DFT results

MACE-MPA-0 (machine-learned potential) run on orthorhombic CdZnGeO4 (Imma, No. 74) finished: bulk modulus B_0 = 134 GPa
PET-OMat-S (machine-learned potential) run on trigonal ZrWMo2N4 (P-3m1, No. 164) finished: bulk modulus B_0 = 305 GPa